Computed values

LiHf2N3 in P-3m1
functional: PET-OMAD-S+D3(BJ) (machine-learned potential)
remark: without LO-TO splitting
top optical phonon: 680 cm-1